PBE0 gives TlCu4Ga3Cl16 [C222] a volume per atom of 28.1 Å³/atom.
VASP (mBJ) predicts that a 6-µm-thick 3C-BN drift layer with a doping concentration of 1 × 10¹⁶ cm⁻³ has a V_(BR) of 2590 V, an electric field F at αe = 10⁴ cm⁻¹ of 7.57 MV/cm and a hole ionisation threshold energy of 7.50 eV.
Quantum ESPRESSO (PBE) predicts that a 10-µm-thick 3C-GaN drift layer with a doping concentration of 1 × 10¹⁶ cm⁻³ has a V_(BR) of 477 V, a log10 of the tunneling current at the breakdown voltage of -3.81 A/cm², an electric field F at αe = 10⁴ cm⁻¹ of 1.59 MV/cm, an electron vd at breakdown of 1.24 10⁷ cm/s and a hole ionisation threshold energy of 2.80 eV.
r²SCAN gives ThOs2SiC [Cmcm] a net magnetization of 0.00 μB/atom.